Compound & Space group & Case & Theory & Average volume per atom [Å³/atom] \\
\hline
CS2 & P42/mnm & +1.5% biaxial strain in the (001) plane & HSE06+D3 & 31.5 \\
TiW2TaC4 & No. 10 & - & PET-OMat-S (machine-learned potential) & 10.6 \\